Calculated properties

r2SCAN+rVV10 gives C₉H₁₄O₅ in P2₁ a mean Bader basin volume (C) of 7.1 Å³, a mean Bader basin volume (H) of 6.3 Å³ and a mean Bader basin volume (O) of 15.1 Å³.
r2SCAN+rVV10 gives Na₄PoS in I4₁/amd a mean Bader basin volume (Na) of 10.9 Å³, a mean Bader basin volume (Po) of 71.9 Å³ and a mean Bader basin volume (S) of 51.7 Å³.
r2SCAN predicts that Ba₄Th₃PuN₈ in R-3m has a mean Bader basin volume (Ba) of 24.8 Å³, a mean Bader basin volume (Th) of 19.5 Å³, a mean Bader basin volume (Pu) of 18.1 Å³ and a mean Bader basin volume (N) of 16.9 Å³.
r2SCAN gives GaZr₆N₄ in Cmcm a mean Bader basin volume (Ga) of 24.0 Å³, a mean Bader basin volume (Zr) of 13.7 Å³ and a mean Bader basin volume (N) of 12.8 Å³.
r2SCAN+U gives KCeTiO4 in P4/nmm a mean Bader basin volume (K) of 18.5 Å³, a mean Bader basin volume (Ce) of 17.2 Å³, a mean Bader basin volume (Ti) of 7.0 Å³ and a mean Bader basin volume (O) of 13.9 Å³.
r2SCAN+rVV10 gives LaCu₃Te₃ in R-3 a mean Bader basin volume (La) of 22.6 Å³, a mean Bader basin volume (Cu) of 15.8 Å³ and a mean Bader basin volume (Te) of 34.8 Å³.
r2SCAN predicts that Hf₂ZrBi in P4/mmm has a mean Bader basin volume (Hf) of 21.3 Å³, a mean Bader basin volume (Zr) of 19.2 Å³ and a mean Bader basin volume (Bi) of 29.5 Å³.
r2SCAN predicts that Pd₃BBi in Pm-3m has a mean Bader basin volume (Pd) of 17.0 Å³, a mean Bader basin volume (B) of 7.3 Å³ and a mean Bader basin volume (Bi) of 21.6 Å³.
r2SCAN gives LiCo₂Ge in Fm-3m a mean Bader basin volume (Li) of 2.6 Å³, a mean Bader basin volume (Co) of 13.0 Å³ and a mean Bader basin volume (Ge) of 14.5 Å³.
r2SCAN predicts that Nb6VRh in Pm-3 has a mean Bader basin volume (Nb) of 16.9 Å³, a mean Bader basin volume (V) of 14.4 Å³ and a mean Bader basin volume (Rh) of 21.6 Å³.
r2SCAN gives BaIn₂Ga in Amm2 a mean Bader basin volume (Ba) of 28.1 Å³, a mean Bader basin volume (In) of 30.0 Å³ and a mean Bader basin volume (Ga) of 26.6 Å³.
r2SCAN predicts that MnNi4 in I4/m has a mean Bader basin volume (Mn) of 10.2 Å³ and a mean Bader basin volume (Ni) of 11.3 Å³.
r2SCAN+rVV10 gives PdSe₂O₅ in C2/c a mean Bader basin volume (Pd) of 17.4 Å³, a mean Bader basin volume (Se) of 14.2 Å³ and a mean Bader basin volume (O) of 13.7 Å³.
r2SCAN+rVV10 predicts that BiInSn₂Se₅ in Cmc2₁ has a mean Bader basin volume (Bi) of 23.3 Å³, a mean Bader basin volume (In) of 19.6 Å³, a mean Bader basin volume (Sn) of 26.0 Å³ and a mean Bader basin volume (Se) of 31.3 Å³.
r2SCAN+U+rVV10 predicts that Co₂NpCl₈ in C2/c has a mean Bader basin volume (Co) of 10.7 Å³, a mean Bader basin volume (Np) of 17.9 Å³ and a mean Bader basin volume (Cl) of 26.7 Å³.
r2SCAN predicts that ZrRhGa in P-62m has a mean Bader basin volume (Zr) of 13.7 Å³, a mean Bader basin volume (Rh) of 21.0 Å³ and a mean Bader basin volume (Ga) of 15.9 Å³.